Calculated properties

When the gas-phase reaction Hf(N(CH3)2)3Cp + C6H5OH → Hf(OC6H5)(N(CH3)2)3 + CpH (second reactant: a molecular model of a phenolic hydroxyl; surface modeled: an oxidised carbon mask, or a resist) is calculated with transition-state theory with Eckart tunneling on ωB97M-V//ωB97X-D3(BJ) (remark: not checked against measurements), the common logarithm of the high-pressure limiting rate coefficient in cm³ molecule⁻¹ s⁻¹ at 100 °C is -23.1, the common logarithm of the high-pressure limiting rate coefficient in cm³ molecule⁻¹ s⁻¹ at 200 °C is -21.7, the common logarithm of the high-pressure limiting rate coefficient in cm³ molecule⁻¹ s⁻¹ at 300 °C is -20.8 and the common logarithm of the high-pressure limiting rate coefficient in cm³ molecule⁻¹ s⁻¹ at 400 °C is -20.1. When the gas-phase proton-transfer reaction WOF4 + CH3OH → WO(CH3O)F3 + HF is calculated with transition-state theory with Eckart tunneling on r2SCAN-D4//ωB97X-D3(BJ) (remark: the same calculation in ωB97M-V missed its lab check on rates), the common logarithm of the high-pressure limiting rate coefficient in cm³ molecule⁻¹ s⁻¹ at 100 °C is -13.3, the common logarithm of the high-pressure limiting rate coefficient in cm³ molecule⁻¹ s⁻¹ at 200 °C is -13.4, the common logarithm of the high-pressure limiting rate coefficient in cm³ molecule⁻¹ s⁻¹ at 300 °C is -13.5 and the common logarithm of the high-pressure limiting rate coefficient in cm³ molecule⁻¹ s⁻¹ at 400 °C is -13.5. We ran transition-state theory with Eckart tunneling on ωB97M-V//ωB97X-D3(BJ) on Ir(CH2CHCH2)(CO)3 + AlH3 → IrH(CO)3 + AlH2(CH2CHCH2) (gas-phase ligand exchange) (remark: not checked against measurements) and found that its common logarithm of the high-pressure limiting rate coefficient in cm³ molecule⁻¹ s⁻¹ at 100 °C is -14.7, its common logarithm of the high-pressure limiting rate coefficient in cm³ molecule⁻¹ s⁻¹ at 200 °C is -14.4, its common logarithm of the high-pressure limiting rate coefficient in cm³ molecule⁻¹ s⁻¹ at 300 °C is -14.1 and its common logarithm of the high-pressure limiting rate coefficient in cm³ molecule⁻¹ s⁻¹ at 400 °C is -13.9. When Ti(CH3)Cl3 + SiH2 → Ti(SiH2CH3)Cl3 (insertion, gas phase) is calculated with transition-state theory with Eckart tunneling on ωB97M-V//ωB97X-D3(BJ) (remark: this method missed its lab check on rates; overstated, as the saddle lies below the reactants; may be far slower at low pressure), the common logarithm of the high-pressure limiting rate coefficient in cm³ molecule⁻¹ s⁻¹ at 100 °C is -13.1, the common logarithm of the high-pressure limiting rate coefficient in cm³ molecule⁻¹ s⁻¹ at 200 °C is -13.1, the common logarithm of the high-pressure limiting rate coefficient in cm³ molecule⁻¹ s⁻¹ at 300 °C is -13.1 and the common logarithm of the high-pressure limiting rate coefficient in cm³ molecule⁻¹ s⁻¹ at 400 °C is -13.0. When the gas-phase ligand exchange MoBr4 + AlH3 → MoHBr3 + AlH2Br is calculated with transition-state theory with Eckart tunneling on r2SCAN-D4//ωB97X-D3(BJ) (remark: not checked against measurements; in ωB97M-V at 300 °C it's limited by collisions, so only an upper bound; part of the path wasn't followed, so the barrier may be higher; overstated, as the saddle lies below the reactants), the common logarithm of the high-pressure limiting rate coefficient in cm³ molecule⁻¹ s⁻¹ at 100 °C is -9.4, the common logarithm of the high-pressure limiting rate coefficient in cm³ molecule⁻¹ s⁻¹ at 200 °C is -9.3, the common logarithm of the high-pressure limiting rate coefficient in cm³ molecule⁻¹ s⁻¹ at 300 °C is -9.4 and the common logarithm of the high-pressure limiting rate coefficient in cm³ molecule⁻¹ s⁻¹ at 400 °C is -9.6. When the gas-phase protolysis Cu(Me-amd) + N2H4 → Cu(NH2NH) + HMe-amd (HMe-amd: N,N'-dimethylacetamidine, Me-amd: N,N'-dimethylacetamidinate) is calculated with transition-state theory with Eckart tunneling on PW6B95-D3(BJ)//ωB97X-D3(BJ) (remark: the same calculation in ωB97M-V missed its lab check on rates; in ωB97M-V at 300 °C it's limited by the products' separation, so only an upper bound; overstated, as the saddle lies below the reactants; the pair may be trapped as a complex), the common logarithm of the high-pressure limiting rate coefficient in cm³ molecule⁻¹ s⁻¹ at 100 °C is -17.6, the common logarithm of the high-pressure limiting rate coefficient in cm³ molecule⁻¹ s⁻¹ at 200 °C is -15.6, the common logarithm of the high-pressure limiting rate coefficient in cm³ molecule⁻¹ s⁻¹ at 300 °C is -14.2 and the common logarithm of the high-pressure limiting rate coefficient in cm³ molecule⁻¹ s⁻¹ at 400 °C is -13.3. We ran transition-state theory with Eckart tunneling on PBE0-D3(BJ)//ωB97X-D3(BJ) on the oxidative addition Co(CO)3(g) + N2H4(g) → Co(NH2)2(CO)3(g) (remark: the same calculation in ωB97M-V missed its lab check on rates; may be far slower at low pressure) and found that its common logarithm of the high-pressure limiting rate coefficient in cm³ molecule⁻¹ s⁻¹ at 100 °C is -25.4, its common logarithm of the high-pressure limiting rate coefficient in cm³ molecule⁻¹ s⁻¹ at 200 °C is -23.6, its common logarithm of the high-pressure limiting rate coefficient in cm³ molecule⁻¹ s⁻¹ at 300 °C is -22.2 and its common logarithm of the high-pressure limiting rate coefficient in cm³ molecule⁻¹ s⁻¹ at 400 °C is -21.0. When the gas-phase reaction WCl5 + SiH(OSiH3)3 → W(Si(OSiH3)3)Cl4 + HCl (second reactant: a molecular model of a hydride; surface modeled: silica) is calculated with transition-state theory with Eckart tunneling on r2SCAN-D4//ωB97X-D3(BJ) (remark: not checked against measurements; another of the model's groups binds in the highest saddle, which may lie too low; strong spin-orbit coupling is left out), the common logarithm of the high-pressure limiting rate coefficient in cm³ molecule⁻¹ s⁻¹ at 100 °C is -29.8, the common logarithm of the high-pressure limiting rate coefficient in cm³ molecule⁻¹ s⁻¹ at 200 °C is -26.7, the common logarithm of the high-pressure limiting rate coefficient in cm³ molecule⁻¹ s⁻¹ at 300 °C is -24.7 and the common logarithm of the high-pressure limiting rate coefficient in cm³ molecule⁻¹ s⁻¹ at 400 °C is -23.2. When the gas-phase silylation Ti(N(CH3)2)2Cl2 + SiH4 → Ti(N(CH3)2)2(SiH3)Cl + HCl is calculated with transition-state theory with Eckart tunneling on ωB97M-V//ωB97X-D3(BJ) (remark: not checked against measurements), the common logarithm of the high-pressure limiting rate coefficient in cm³ molecule⁻¹ s⁻¹ at 100 °C is -41.7, the common logarithm of the high-pressure limiting rate coefficient in cm³ molecule⁻¹ s⁻¹ at 200 °C is -35.7, the common logarithm of the high-pressure limiting rate coefficient in cm³ molecule⁻¹ s⁻¹ at 300 °C is -31.8 and the common logarithm of the high-pressure limiting rate coefficient in cm³ molecule⁻¹ s⁻¹ at 400 °C is -29.0. When the gas-phase reaction Hf(CH3O)(MeCp)2(CH3) + Si(NH2)4 → Hf(MeCp)2(CH3)(NH2) + Si(NH2)3(OCH3) (second reactant: a molecular model of an amino group; surface modeled: silicon nitride) is calculated with transition-state theory with Eckart tunneling on r2SCAN-D4//ωB97X-D3(BJ) (remark: not checked against measurements), the common logarithm of the high-pressure limiting rate coefficient in cm³ molecule⁻¹ s⁻¹ at 100 °C is -23.6, the common logarithm of the high-pressure limiting rate coefficient in cm³ molecule⁻¹ s⁻¹ at 200 °C is -22.1, the common logarithm of the high-pressure limiting rate coefficient in cm³ molecule⁻¹ s⁻¹ at 300 °C is -21.1 and the common logarithm of the high-pressure limiting rate coefficient in cm³ molecule⁻¹ s⁻¹ at 400 °C is -20.4. We ran transition-state theory with Eckart tunneling on r2SCAN-D4//ωB97X-D3(BJ) on the gas-phase reaction Ru(EtCp)(dmpd) + C6H5OH → Ru(OC6H5)(dmpd) + EtCpH (second reactant: a molecular model of a phenolic hydroxyl; surface modeled: an oxidised carbon mask, or a resist; EtCpH: 1-ethylcyclopentadiene, dmpd: 2,4-dimethylpentadienyl) (remark: not checked against measurements) and found that its common logarithm of the high-pressure limiting rate coefficient in cm³ molecule⁻¹ s⁻¹ at 100 °C is -33.5, its common logarithm of the high-pressure limiting rate coefficient in cm³ molecule⁻¹ s⁻¹ at 200 °C is -29.8, its common logarithm of the high-pressure limiting rate coefficient in cm³ molecule⁻¹ s⁻¹ at 300 °C is -27.5 and its common logarithm of the high-pressure limiting rate coefficient in cm³ molecule⁻¹ s⁻¹ at 400 °C is -25.8. When the gas-phase abstraction Cu(acac)2 + H → Cu(CH3C(O)CHC(CH2)O)(acac) + H2 (acac: acetylacetonate) is calculated with transition-state theory with Eckart tunneling on ωB97M-V//ωB97X-D3(BJ) (remark: not checked against measurements), the common logarithm of the high-pressure limiting rate coefficient in cm³ molecule⁻¹ s⁻¹ at 100 °C is -14.4, the common logarithm of the high-pressure limiting rate coefficient in cm³ molecule⁻¹ s⁻¹ at 200 °C is -13.6, the common logarithm of the high-pressure limiting rate coefficient in cm³ molecule⁻¹ s⁻¹ at 300 °C is -13.0 and the common logarithm of the high-pressure limiting rate coefficient in cm³ molecule⁻¹ s⁻¹ at 400 °C is -12.5. We ran transition-state theory with Eckart tunneling on PBE0-D3(BJ)//ωB97X-D3(BJ) on the gas-phase ligand exchange PtCl2(CO)2 + Al(CH3)3 → Pt(CH3)Cl(CO)2 + Al(CH3)2Cl (remark: not checked against measurements; overstated, as the saddle lies below the reactants) and found that its common logarithm of the high-pressure limiting rate coefficient in cm³ molecule⁻¹ s⁻¹ at 100 °C is -15.0, its common logarithm of the high-pressure limiting rate coefficient in cm³ molecule⁻¹ s⁻¹ at 200 °C is -15.1, its common logarithm of the high-pressure limiting rate coefficient in cm³ molecule⁻¹ s⁻¹ at 300 °C is -15.0 and its common logarithm of the high-pressure limiting rate coefficient in cm³ molecule⁻¹ s⁻¹ at 400 °C is -15.0. When the gas-phase reaction Al(CH3CH(CH3)O)(CH3)2 + cyclo[OSiH2OSiH2OSiH2] → Al(OSiH2OSiH2OSiH2OCH(CH3)2)(CH3)2 (second reactant: a molecular model of a siloxane ring of three Si; surface modeled: silica) is calculated with transition-state theory with Eckart tunneling on PBE0-D3(BJ)//ωB97X-D3(BJ) (remark: not checked against measurements; overstated, as the saddle lies below the reactants), the common logarithm of the high-pressure limiting rate coefficient in cm³ molecule⁻¹ s⁻¹ at 100 °C is -9.6, the common logarithm of the high-pressure limiting rate coefficient in cm³ molecule⁻¹ s⁻¹ at 200 °C is -9.5, the common logarithm of the high-pressure limiting rate coefficient in cm³ molecule⁻¹ s⁻¹ at 300 °C is -9.7 and the common logarithm of the high-pressure limiting rate coefficient in cm³ molecule⁻¹ s⁻¹ at 400 °C is -10.4. We ran transition-state theory with Eckart tunneling on PBE0-D3(BJ)//ωB97X-D3(BJ) on the reaction of SiH(CH3)3 with Si2H6 to form CH3SiH(CH3)SiH3 and SiH3CH3 in the gas phase (remark: not checked against measurements) and found that its common logarithm of the high-pressure limiting rate coefficient in cm³ molecule⁻¹ s⁻¹ at 100 °C is -60.8, its common logarithm of the high-pressure limiting rate coefficient in cm³ molecule⁻¹ s⁻¹ at 200 °C is -51.1, its common logarithm of the high-pressure limiting rate coefficient in cm³ molecule⁻¹ s⁻¹ at 300 °C is -44.8 and its common logarithm of the high-pressure limiting rate coefficient in cm³ molecule⁻¹ s⁻¹ at 400 °C is -40.3. We ran transition-state theory with Eckart tunneling on PW6B95-D3(BJ)//ωB97X-D3(BJ) on the gas-phase addition Ta((CH3)3CN)(N(CH3)2)3 + BH3 → TaH(BH2NC(CH3)3)(N(CH3)2)3 (remark: not checked against measurements; in ωB97M-V at 300 °C it's limited by collisions, so only an upper bound; part of the path wasn't followed, so the barrier may be higher; overstated, as the saddle lies below the reactants; may be far slower at low pressure; the pair may be trapped as a complex) and found that its common logarithm of the high-pressure limiting rate coefficient in cm³ molecule⁻¹ s⁻¹ at 100 °C is -9.2, its common logarithm of the high-pressure limiting rate coefficient in cm³ molecule⁻¹ s⁻¹ at 200 °C is -9.2, its common logarithm of the high-pressure limiting rate coefficient in cm³ molecule⁻¹ s⁻¹ at 300 °C is -9.1 and its common logarithm of the high-pressure limiting rate coefficient in cm³ molecule⁻¹ s⁻¹ at 400 °C is -9.1.